Simulation summary

Cu2MgSnTe4 (I-4)
functional: r2SCAN+rVV10
conduction-band density-of-states effective mass: 0.38 m_e
effective density of states at the conduction band edge at 300 K: 5.9e+18 per cm³
energy offset of the second conduction band from the first: 1.20 eV
hole effective mass: 0.54 m_e
hole density-of-states effective mass: 1.4 m_e
valence band effective density of states Nv at 300 K: 4.4e+19 per cm³

IrBi2AgO6 (R3, rhombohedral)
functional: r2SCAN
K/μ: 4.27
longitudinal sound velocity vL: 3.49 km/s
shear wave velocity: 1.47 km/s
mean acoustic wave velocity: 1.67 km/s
Debye characteristic temperature: 205 K
κph,min: 0.61 W/(m K)